1. AgNO3 (P21212): PBEsol+D3(BJ) ΔE relative to R3c 20.50 meV/atom